Simulation summary

* (101)-oriented CuNi5 surface (P4/mmm), t_film = 4.8 Å: rMS-RPBEl D(E) averaged from about 0.2 eV below to about 0.2 eV above EF 0.766 states/eV per atom, spin polarization around the Fermi energy -52.97 %, highest spin magnetic moment among all atomic sites 0.868 μB
* Co3ZrHf2 (P4/mmm): HSE12s D(E) averaged from about 0.2 eV below to about 0.2 eV above EF 0.296 states/eV per atom, spin polarization around the Fermi energy 44.12 %
* Al5Se8 (F-43m): r²SCAN D(E) averaged from about 0.4 eV below to about 0.4 eV above EF 0.440 states/eV per atom
* CoTiGe (Pnma), substitutional Ga impurity at the Ge site (Ga_Ge), 1/8 substitution: r2SCAN+SOC (remark: doubtful: it includes the strain energy of another functional's geometry) ΔE_sub 0.55 eV
* (11-20)-oriented Hf2C surface (R-3m), t_film = 8.2 Å: r²SCAN average nearest-neighbour interatomic distance 2.190 angstrom, height difference between the highest and lowest nuclei in the film 6.513 angstrom, minimum distance between any two atoms 2.132 angstrom
* (110)-oriented HgCe surface (Pm-3m), t_film = 8.0 Å: r2SCAN+SOC magnetic moment 0.77 μB/atom
* CuAuPt4 (P4/mmm): r²SCAN length of lattice vector a 2.771 angstrom, unit cell dimension c 11.75 angstrom
* HgTl2Se2 (Pbam): GGA-PBEsol E_form -0.23 eV/atom
* (010)-oriented AuCsS surface (Cmcm), t_film = 8.4 Å: r²SCAN theoretical bandgap energy 2.08 eV
* CrTa2B6 (P6/mmm): BEEF-vdW D(E) averaged from about 0.4 eV below to about 0.4 eV above EF 0.336 states/eV per atom, spin polarization around the Fermi energy 21.91 %, highest spin magnetic moment among all atomic sites 2.224 μB
* Hf4S3Se3Te2 (P1), neutral Te-on-Se antisite (site 2 of 3), 24-atom cell, from the pure elements: HSE06+D3(BJ) (remark: doubtful: it includes the strain energy of another functional's geometry) formation enthalpy 0.84 eV
* (101)-oriented RhNb surface (P4/mmm), t_film = 9.1 Å: HSE theoretical bandgap energy 0.00 eV; vs observed: bulk RhNb (L1_0, P4/mmm): band gap = 0 eV (a metal, no gap)